Simulation summary

UOI₄ (I4/m, tetragonal) by a relaxation time of 10 fs in r2SCAN with spin-orbit coupling => doping-optimized n-type power factor at 600 K for a 10 fs scattering time 3.9 μW/(cm K²), maximum p-type power factor at 600 K (τ = 10 fs) 10.0 μW/(cm K²)
mercurous oxide (P2₁/m, monoclinic), temperature: 600, doping: 20 by a relaxation time of 10 fs in r2SCAN with spin-orbit coupling => doping-optimized n-type power factor at 600 K for a 10 fs scattering time 25.4 μW/(cm K²), maximum p-type power factor at 600 K (τ = 10 fs) 25.2 μW/(cm K²)
AuRbTe (Pmma, orthorhombic), temperature: 600, doping: 20 by a relaxation time of 10 fs in r2SCAN with spin-orbit coupling => doping-optimized n-type power factor at 600 K for a 10 fs scattering time 10.9 μW/(cm K²), maximum p-type power factor at 600 K (τ = 10 fs) 30.2 μW/(cm K²)